Calculated properties

When AlH2(C2H5) + H2 → AlH3 + C2H6 (gas-phase protonolysis) is calculated with CCSD(T)//ωB97X-D3(BJ), the enthalpy change of the reaction at 298 K is -22.8 kJ mol⁻¹.
We ran CCSD(T)//ωB97X-D3(BJ) on the gas-phase insertion Ti(CH3)Cl3 + SiF2 → Ti(SiF2CH3)Cl3 (remark: the same calculation in ωB97M-V missed its lab check on transition metals' reaction enthalpies) and found that its enthalpy change of the reaction at 298 K is -132.9 kJ mol⁻¹.
We ran ωB97M-V//ωB97X-D3(BJ) on the gas-phase ligand exchange AlH(CH3)2 + Si(CH3)3(N(CH3)2) → AlH(N(CH3)2)(CH3) + Si(CH3)4 (remark: not checked against measurements) and found that its enthalpy change of the reaction at 298 K is -42.1 kJ mol⁻¹, its reaction Gibbs energy ΔrG at 100 °C and 1 bar is -31.2 kJ mol⁻¹, its reaction Gibbs energy ΔrG at 200 °C and 1 bar is -29.1 kJ mol⁻¹, its reaction Gibbs energy ΔrG at 300 °C and 1 bar is -27.1 kJ mol⁻¹ and its reaction Gibbs energy ΔrG at 400 °C and 1 bar is -25.2 kJ mol⁻¹.
We ran r²SCAN-D4//ωB97X-D3(BJ) on Ta(CH3)3Cl2 + HBr → Ta(CH3)3BrCl + HCl (gas-phase protonolysis) (remark: the same calculation in ωB97M-V missed its lab check on transition metals' reaction enthalpies) and found that its enthalpy change of the reaction at 298 K is 6.1 kJ mol⁻¹.
We ran ωB97M-V//ωB97X-D3(BJ) on the gas-phase protolysis RhH(CO)4 + PH3 → Rh(PH2)(CO)4 + H2 (remark: this method missed its lab check on transition metals' reaction enthalpies) and found that its enthalpy change of the reaction at 298 K is 9.4 kJ mol⁻¹, its reaction Gibbs energy ΔrG at 100 °C and 1 bar is 18.4 kJ mol⁻¹, its reaction Gibbs energy ΔrG at 200 °C and 1 bar is 20.7 kJ mol⁻¹, its reaction Gibbs energy ΔrG at 300 °C and 1 bar is 22.6 kJ mol⁻¹ and its reaction Gibbs energy ΔrG at 400 °C and 1 bar is 24.4 kJ mol⁻¹.
We ran PBE0-D3(BJ)//ωB97X-D3(BJ) on WO2Cl2 + H2S → WO(OH)(SH)Cl2 (addition, gas phase) (remark: not checked against measurements) and found that its enthalpy change of the reaction at 298 K is -22.1 kJ mol⁻¹.
When the gas-phase ligand exchange Ti(N(CH3)2)3Cp + Al(CH3)3 → Ti(N(CH3)2)2(CH3)Cp + Al(N(CH3)2)(CH3)2 is calculated with PW6B95-D3(BJ)//ωB97X-D3(BJ) (remark: not checked against measurements), the enthalpy change of the reaction at 298 K is -4.9 kJ mol⁻¹.
When SnCl2I2 + HI → SnClI3 + HCl (gas-phase protonolysis) is calculated with PBE0-D3(BJ)//ωB97X-D3(BJ), the enthalpy change of the reaction at 298 K is -25.1 kJ mol⁻¹.
When the bimolecular gas-phase insertion step SiCl2 + SiH(CH3)3 → CH3SiH(CH3)SiCl2CH3 is calculated with r²SCAN-D4//ωB97X-D3(BJ), the enthalpy change of the reaction at 298 K is -168.0 kJ mol⁻¹.
When the gas-phase protolysis In(CH3)2Cl + HCl → In(CH3)Cl2 + CH4 is calculated with PBE0-D3(BJ)//ωB97X-D3(BJ), the enthalpy change of the reaction at 298 K is -130.4 kJ mol⁻¹.
We ran PW6B95-D3(BJ)//ωB97X-D3(BJ) on the gas-phase reaction Hf(CH3)2Cp2 + cyclo[OSiH2OSiH2OSiH2OSiH2] → Hf(OSiH2OSiH2OSiH2OSiH2(cyclo[CHCHCHCHCH]))(CH3)2Cp (second reactant: a molecular model of a siloxane ring of four Si; surface modeled: silica) (remark: not checked against measurements) and found that its enthalpy change of the reaction at 298 K is 66.5 kJ mol⁻¹.
When the gas-phase ligand exchange WBr5 + SiH3N(CH3)2 → W(N(CH3)2)Br4 + SiH3Br is calculated with r²SCAN-D4//ωB97X-D3(BJ) (remark: not checked against measurements; strong spin-orbit coupling is left out), the enthalpy change of the reaction at 298 K is -66.5 kJ mol⁻¹.